{"formula": "rutile germania", "case": "Cl at the O position, charge state +1, free-carrier scattering neglected, defect concentration 1 × 10²⁰ cm⁻³, directionally averaged", "xc": "HSE06 (partly with r²SCAN force constants) + T-matrix and Boltzmann transport", "remark": "the same calculation in r2SCAN missed its lab check on dopants that give free carriers; the defect's scattering is probably a little low; rough, as an atom is too loosely held to be harmonic", "relative decrease in lattice thermal conductivity κL at 300 K [%]": 19, "extra thermal resistivity at T = 300 K [m K/kW]": 4.6}